Calculated properties

crystal	symmetry	functional	result
ZnBi2O5	Pbca	r2SCAN	theoretical least direct gap 0.74 eV; theoretical band gap with spin-orbit coupling 0.74 eV
KCu2Se2O10H2	C2/m	r²SCAN shifted to the HSE06 gap	theoretical onset above band gap 0.00 eV; onset of direct absorption at 10 per μm 1.53 eV; direct absorption at 589 nm 2.0 per μm; efficiency of an ideal solar cell 0.5 μm thick by direct absorption 27.0 %